DFT results

nickel silicide (Ni2Si) (space group No. 62), F_i diffusion, at the highest saddle for diffusion along [010], F next to 1 Si and 2 Ni by r²SCAN (remark: rough, from a coarse k-mesh) => Ω_rel 13.7 Å^3
L12 Pd3Sc, r2SCAN structure by GGA-PBEsol => G/A (ballistic) across (001) 0.603 ×10¹⁵ S/m², G/A (ballistic) across (110) 0.658 ×10¹⁵ S/m², G/A (ballistic) across (111) 0.692 ×10¹⁵ S/m²
Ca-alloyed SrTiO3 perovskite with 4 Ca on the Sr sublattice per 8 formula units, one quasi-random cell, (001) film at -1% biaxial strain, space group Pm, pseudocubic axes a ≤ b by PBEsol on r²SCAN+rVV10 geometries (remark: this method missed its lab check; for one orientation of the dopants) => aa component of the electronic dielectric tensor 6.20, ε∞ along b 6.26, ε^∞_cc 5.83
CuAl2 (space group I4/mcm), (100) surface, outer planes as cut: Al2/Cu2/Al2/Al2 at depths of 0.0/1.0/1.9/3.0 Å, axes: 6.0 × 6.0 × 4.9 Å by optB88-vdW//rev-vdW-DF2 (remark: not checked against measurements) => specific surface energy 1.34 J m-2